{"formula": "CoNiAl2", "sg": "P4/mmm", "case": "on the lattice of CoNiZn2", "xc": "PBEsol", "lowest zone-centre optic mode frequency (negative when imaginary) [cm^-1]": 174.6}
{"formula": "tetragonal Cu2SnSiP4", "sg": "I-4, No. 82", "xc": "PBEsol", "DOS within ~0.2 eV of EF [states/eV per atom]": 0.479, "Voigt–Reuss–Hill shear modulus [GPa]": 21.83, "Young's modulus (Voigt–Reuss–Hill average) [GPa]": 60.69, "elastic constant C11 [GPa]": 104.0, "elastic constant C12 [GPa]": 90.48, "elastic constant C13 [GPa]": 79.57}
{"formula": "monoclinic GaAl2N2P", "sg": "P21, No. 4", "xc": "r2SCAN", "bulk modulus B0 [GPa]": 154}
{"formula": "orthorhombic ordered Ta0.5Nb0.5N", "sg": "Fmmm, No. 69", "xc": "HSE06", "enthalpy of formation [eV/atom]": -0.68}
{"formula": "monoclinic CuAgSn2N2O2", "sg": "Pm, No. 6", "xc": "PBEsol", "volume per atom [Å³/atom]": 16.8}
{"formula": "monoclinic Mg2NiN2", "sg": "C2/m, No. 12", "case": "+1.5% equibiaxial strain in (001)", "xc": "MS-B86bl", "DOS within ~0.2 eV of EF [states/eV per atom]": 0.136}
{"formula": "orthorhombic TiMoNi", "sg": "Fmmm, No. 69", "xc": "PBEsol", "lowest zone-centre optic mode frequency (negative when imaginary) [cm^-1]": 118.5, "λ": 0.557, "electron mean free path λ (300 K) [nm]": 2.445}
{"formula": "HfRuCuSi2", "sg": "I-4m2", "xc": "HISS", "remark": "without LO-TO splitting", "top zone-centre optical mode [cm^-1]": 541}
{"formula": "trigonal Cd4SSeTe2", "sg": "P3m1, No. 156", "xc": "Stillinger-Weber (force field)", "lowest zone-centre optic mode frequency (negative when imaginary) [cm^-1]": 41.93}
{"formula": "CsBr2", "sg": "C2/m", "xc": "PET-OMat-S (machine-learned potential)", "volume per atom [Å³/atom]": 48.4}
{"formula": "orthorhombic Ti6Nb2MoNi3", "sg": "Cmmm, No. 65", "xc": "PBEsol", "remark": "doubtful: it relaxed to a cell whose proportions differ from the given one's by over 8%", "DOS within ~0.4 eV of EF [states/eV per atom]": 1.059, "Voigt–Reuss–Hill shear modulus [GPa]": 51.55, "Young's modulus (Voigt–Reuss–Hill average) [GPa]": 139.8, "highest phonon frequency at q = 0 for the cell used in the calculation [cm^-1]": 283.9, "energy of mixing ΔE_mix (reference states: Ti2NbNi and Ti2MoNi, both in space group P4/mmm) [meV per atom]": 7.775, "isotropic Poisson ratio (VRH)": 0.356}
{"formula": "orthorhombic Ir2In2B", "sg": "Immm, No. 71", "xc": "r2SCAN", "enthalpy of formation [eV/atom]": -0.28}
{"formula": "SrMgCdAs2O8", "sg": "R3", "xc": "AK13", "remark": "doubtful", "hole effective mass mh* harmonically averaged over directions [m₀]": 4.838}
{"formula": "orthorhombic Ga3BP4", "sg": "Amm2, No. 38", "xc": "SG4", "bulk modulus B0 [GPa]": 98}
{"formula": "orthorhombic Cs2PtS2", "sg": "Immm, No. 71", "xc": "r2SCAN", "remark": "doubtful", "electron band mass [m₀]": 1.26}
{"formula": "MoSi2-type Ti2Zn", "sg": "I4/mmm, No. 139", "xc": "HSE06", "DOS within ~0.2 eV of EF [states/eV per atom]": 0.576, "mean magnitude of the group velocity on the Fermi surface [10⁵ m/s]": 4.108}
{"formula": "γ′-Pt3Al", "case": "-0.8% equibiaxial strain in (110)", "xc": "HISS+SOC", "remark": "without LO-TO splitting", "top zone-centre optical mode [cm^-1]": 233}
{"formula": "monoclinic MgCdGe2Bi2As2", "sg": "C2, No. 5", "xc": "HSE06", "remark": "doubtful: it includes the strain energy of another functional's geometry", "energy of mixing ΔE_mix (reference states: MgCdGe2As4 and MgCdGe2Bi4, both in space group I-4) [meV per atom]": 36.10}
{"formula": "monoclinic RhBr3", "sg": "C2/m, No. 12", "case": "external pressure of 2 GPa", "xc": "LDA", "lowest zone-centre optic mode frequency (negative when imaginary) [cm^-1]": 74.57}
{"formula": "rhombohedral SnAsS3", "sg": "R-3, No. 148", "xc": "PBEsol", "remark": "doubtful: it includes the strain energy of another functional's geometry", "enthalpy of formation [eV/atom]": -0.13}
{"formula": "rhombohedral MgAcGeBr", "sg": "R-3m, No. 166", "xc": "RS-DDH", "computed band gap [eV]": 1.61}
{"formula": "rhombohedral Ag2CdSnBr6", "sg": "R3, No. 146", "xc": "HSE06", "computed band gap [eV]": 2.98}
{"formula": "SnSi3O8", "sg": "P2/m", "xc": "r2SCAN", "remark": "without LO-TO splitting", "top zone-centre optical mode [cm^-1]": 945}
{"formula": "cubic CdF2", "case": "ε_[111] = -2.25%, uniaxial", "measured": "unstrained CdF2 (Fm-3m): band gap = 8.0 eV (approximate value)", "xc": "GW (G₀W₀@HSE06)", "computed band gap [eV]": 6.47}